Compound & Case & Method & Remark & Result \\
\hline
isolated Mo adatom on Cu(100) with 25% Pb in the top layer & - & r²SCAN+rVV10 & the adatom is metastable, as it's lower once it enters or rearranges the surface; functionals disagree on its spin; the added element's arrangement is assumed & distance to the nearest Cu atom (at its lowest site) 2.51 Å; height above the clean surface's outermost atom (at its lowest site) 1.12 Å; Bader charge (at its lowest site) 0.36 e; magnitude of its Hirshfeld spin moment (at its lowest site) 3.85 μB \\
zinc-blende SiC & substitutional tantalum impurity at the carbon site (Ta_C) & r²SCAN with HSE06 band edges & a charge may not be stable; such peaks were too low in GaN & emission peak if radiative (electron capture at charge +2) 0.87 eV \\
first transition state in the aqueous cleavage of the Si-C bond of Si(CH2SiH3)(OH)2-CH2SiH3 (a cluster model of SiC or SiCO) by F⁻ & 3 further explicit waters, etchant at 1 mol/L, associative path; at this point: Si-F forms & ωB97M-V/SMD//B3LYP-D4 & - & Si-C Wiberg bond order (bond to the leaving group) 0.77; intrinsic atomic orbital charge on the central Si 1.69 e; intrinsic atomic orbital charge on the leaving C -1.10 e; Si-F Wiberg bond order (forming bond) 0.22 \\
low-k organosilicate glass (SiCOH) with a 2:3 CH3:Si ratio (Si27C18O45H54 supercell) & reaction Si-CH3 + H2 → Si-H + CH4 of one molecule with one Si-CH3 bond, site selected for a low-lying product state, Si–C distance 1.84 Å, first shell of 3 O and 1 C for the attacked Si, 3 H and 1 Si for the leaving C, Si–C–neighbor angles 107°, 112°, 113° & transition-state theory on r²SCAN+rVV10 & not checked against measurements; the glass is a bond-switching model; other bonds change too; no tunnelling or back reaction & log10 of the prefactor in s⁻¹ (including the zero-point term, 25 °C) 10.4; log10 of the rate constant in s⁻¹ (once the molecule is beside the bond, 400 °C) -11.9; log10 of the rate per bond in s⁻¹ (in equilibrium with the gas at 1 bar, 400 °C) -16.3; log10 of the prefactor in s⁻¹ (including the zero-point term, 400 °C) 10.4; log10 of the rate constant in s⁻¹ (once the molecule is beside the bond, 900 °C) -2.5; log10 of the rate per bond in s⁻¹ (in equilibrium with the gas at 1 bar, 900 °C) -6.5 \\